DFT results

formula; symmetry; case; theory; remark; result
Co2Si; Pnma, no. 62; randomly distributed Si vacancies, defect site fraction 12.0/100 overall, 36% on Si sites, FM initial guess, static ions, mean over x, y and z, σ = σ_↑ + σ_↓; PBEsol + Kubo-Greenwood; "may be somewhat high, as the method gives the perfect crystal a resistivity too; spin mixing could raise it; unreliable and perhaps mostly an artifact, as the method gives even the perfect crystal a sizable resistivity; the host has few or slow carriers, so it may be off severalfold; any ferromagnetism of this host is weak, and may not be real; the lattice partly rebuilt itself on relaxing; a cell changed shape, which a film might not allow; not fully relaxed"; "ρ_res 122 μΩ·cm; residual resistivity per unit defect concentration 10 μΩ cm per % of sites"
substitutionally Re-doped HfS2 (P-3m1, 4.17% of Hf sites, 6.2×10²⁰ cm⁻³); -; bulk layered compound, periodic impurities in the neutral charge state, lattice vectors from r2SCAN+rVV10 before doping, SOC off; LAK on r²SCAN+rVV10 geometries; not checked against measurements; "⟨E⟩ − E_VBM of the lowest minority-spin Re d conduction-band level 1.75 eV; bottom of the lowest minority-spin Re d level in the conduction band, above the valence band edge 1.65 eV; minority-spin lowest Re d band top in the conduction band, referenced to the valence band maximum 1.83 eV; percent occupancy of the lowest minority-spin Re d resonant level in the conduction band 0.0 %; Re site-projected fraction of the lowest minority-channel Re d-like CB state 37 %"
fivefold site of ScF3(100); -; ligand transfer F* + TiCl4 → Cl* + TiFCl3, which hands Cl to a top Sc atom (originally bonded to 5 F), A = 1.62 nm² per surface cell; transition-state theory on HSE06-D3(BJ)//r²SCAN+rVV10; "r2SCAN+rVV10 missed its lab check on barriers; a higher saddle may lie on the way; a lower path may exist; the products lie above the transition state"; "log10 of the rate constant (s⁻¹) from the adsorbed state at 150 °C 4.7; log10 of the rate constant (s⁻¹) from the adsorbed state at 250 °C 6.4; log10 of the rate constant (s⁻¹) from the adsorbed state at 350 °C 7.5"
In diffusion in fcc Rh (bulk); -; -; DFT (PBEsol); the same calculation in r2SCAN missed its lab check; "ΔE_sub of In relative to the most stable In state there 0.00 eV; energy of the In_Rh–V_Rh pair relative to the most stable In state there 1.74 eV"
initially bare 4H-SiC(11-20), after adsorbing 22.4 H per nm²; -; reaction H(g) → H(surface), 1.07 nm² cell; r²SCAN+rVV10; "this method missed its lab check on metals; a rebuilt layer, which a real surface needn't reach"; integral reaction energy at this coverage, averaged from zero coverage -3.16 eV
adsorbate-free (111) surface of CoSi2 with Si/Co/Si as its top three atomic layers; -; "surface Si atom (bonded to 3 Co and 3 Si, and to I of the adsorbate; 0.1 Å below the adsorbate-free surface's top heavy atom; one of 2 alike) beside reacted SiI4 (split into I2Si (on Co and Si) and 2 × I (on Co and Si)), areal coverage of 0.91 per square nanometer"; r²SCAN ΔSCF on r²SCAN+rVV10 geometries; "its lab check passed, but had no case like this; other products may be lower"; "E_B(Si 2p3/2) (E_F = 0, calibrated to one experimental line) 99.34 eV; binding energy offset of the silicon 2p3/2 photoemission peak from the substrate's own peak -0.05 eV; Si 2p3/2 initial-state shift vs. the substrate line 0.11 eV; final-state component of the Si 2p3/2 CLS (referenced to the substrate line) -0.16 eV"
substrate-free graphene; -; one impact of a neutral 25 eV F atom, normal incidence, impact line 1.10 Å from one top C atom and 1.11 Å from another top C atom, slab at 0 K, at peak force on the projectile; r²SCAN+rVV10 on r²SCAN geometries; "not checked against measurements; one trajectory, not a mean"; potential energy referenced to the undisturbed surface and a distant projectile 12.62 eV
amorphous indium zinc oxide with an atomic In:Zn ratio of 2:1; -; "Zn atom (bonded to 5 O; 3.10 Å from the defect) at an O vacancy with one H 2.7 Å away (charge -1; as H on metal; the missing O was bonded to 3 In and 1 Zn; the metals nearest to the vacant site are In at 1.5 Å, In at 2.1 Å, Zn at 2.2 Å, In at 2.4 Å and In at 3.7 Å)"; DFT (r2SCAN); "not checked against measurements; a learned potential made the glass; it may ionize in a larger cell; metals trap two of the electrons, and in HSE06 such forms are almost never as stable as charge +1; without the cell's charged background, about 0.2 eV higher per unit of positive charge; with the core hole its sign may differ"; "Zn 1s XPS binding energy shift (initial-state approximation) referenced to the mean of all Zn sites in the defect-free film -0.02 eV; initial-state contribution to the Zn 1s binding energy shift, referenced to the same atom with no defect present -0.03 eV"